{"compound": "4H-SiC", "system": "Sc-for-Si substitution adjacent to a Ga-for-Si substitution, 4H polytype, charge -1, spin 1/2, on the hexagonal site of Si and the quasi-cubic site of Si, about Cs symmetry, nucleus: Sc with 4 C at 2.10 to 2.17 Å, part of the defect, 2.12 Å from the atom with the most spin", "method": "PBEsol on HSE06 geometries", "remark": "transition-metal guests' couplings missed their lab check", "⁴⁵Sc isotropic hfc constant [MHz]": 1.13, "⁴⁵Sc dipolar hyperfine coupling constant T (A∥ = a_iso + 2T) [MHz]": 27.6}
{"compound": "monoclinic HfO2", "space_group": "P21/c", "system": "Nb on Hf's site next to Sc on Hf's site, charge -1, spin 1/2, about C1 symmetry, nucleus: Sc with 7 O at 2.06 to 2.31 Å, part of the defect, 3.85 Å from the atom with the most spin", "method": "HSE", "remark": "transition-metal guests' couplings missed their lab check", "⁴⁵Sc isotropic hfc constant [MHz]": 3.71, "⁴⁵Sc dipolar hyperfine coupling constant T (A∥ = a_iso + 2T) [MHz]": 0.74}